Calculated properties

A nanosheet of silicon sesquitelluride (Si2Te3) in No. 162 (2-layer slab) was studied in HSE06 hybrid DFT, where its electron work function equals 4.8 eV.
La2AgCu (110) in No. 26 (film thickness 3.7 Å) was studied in r2SCAN meta-GGA, where its electron work function equals 3.4 eV.
Within DFT (PBEsol), the (010) surface of Ca2AuGe2 in C2/m (6.6 Å film) is found to have an electron work function of 3.7 eV.
Within HSE12s, Ti2Ni3Si4 (11-20) in No. 164 (film thickness 7.6 Å) is found to have an electron work function of 4.4 eV.
Within r2SCAN meta-GGA, Ti3CoS6 (11-20) in No. 148 (film thickness 8.6 Å) (remark: doubtful) is found to have an electron work function of 5.4 eV.
TiNbMo4Ru2 (10-10) in No. 166 (film thickness 5.1 Å) was studied in r2SCAN meta-GGA, where its electron work function equals 3.9 eV.
Ni2In2Bi (11-20) in No. 156 (film thickness 8.8 Å) was studied in DFT (PBEsol), where its electron work function equals 4.2 eV.
Within HSE06 hybrid DFT, Ni2AuZn (100) in No. 59 (film thickness 4.2 Å) is found to have an electron work function of 4.9 eV.
Within r2SCAN meta-GGA, WMo2O6 (001) in No. 136 (film thickness 12.1 Å) is found to have an electron work function of 3.5 eV.
A (001) thin film of FeNi2 (thickness of about 9 Å, with substitution of the outermost Fe by Co) was studied in r2SCAN meta-GGA, where its electron work function equals 4.7 eV.
V2CSn MAX phase (11-20) in No. 194 (film thickness 7.7 Å) was studied in r2SCAN meta-GGA, where its electron work function equals 4.1 eV.
SrIrZnSn (11-20) in No. 160 (film thickness 8.8 Å) was studied in mBEEF, where its electron work function equals 3.9 eV.
Ru3CuAl6 (010) in No. 38 (film thickness 8.7 Å) was studied in DFT-LDA, where its electron work function equals 4.9 eV.
Mn2Fe5 (100) in No. 2 (film thickness 8.7 Å) was studied in HSE12s, where its electron work function equals 3.9 eV.
Within r2SCAN meta-GGA, the (11-20) surface of VFe4AlSi2 in R-3m (5.9 Å film) is found to have an electron work function of 4.8 eV.
Within HSE12s, a (010) thin film of Sc2ZrNiAu2Al3 (~12 Å thick ({10-10} of the parent hexagonal lattice), outermost Au replaced by Cu) is found to have an electron work function of 3.7 eV.